Computed values

1. AsBaPt2 (space group I-42d), P = 1.5 GPa: BEEF-vdW volume 28.2 Å³/atom
2. CTa2Te2 (space group R-3m): HSE06+D3(BJ) volume 18.5 Å³/atom
3. Cd3MgTe4 (space group P-43m): PBEsol volume 34.1 Å³/atom
4. Sn2Te3 (space group P-3m1): LDA volume 30.8 Å³/atom
5. CdCu2PbS2Te2 (space group Fmm2), P = 2 GPa: PBEsol volume 24.8 Å³/atom
6. In3GaSe4 (space group R3m): rVV10 volume 29.4 Å³/atom
7. I6Na2PbSr (space group R3): PBEsol volume 40.6 Å³/atom
8. BaAl4GeSi2 (space group P4/mmm): SG4 volume 20.8 Å³/atom
9. ZrPdGe (space group P-62m): HSE06 volume 17.1 Å³/atom
10. P3SSc4 (space group Cmmm): PBEsol volume 17.8 Å³/atom
11. AlAsGaN (space group R3m): r2SCAN volume 16.3 Å³/atom
12. Au2GaLuS4 (space group I-4): PET-OMat-S (machine-learned potential) volume 23.6 Å³/atom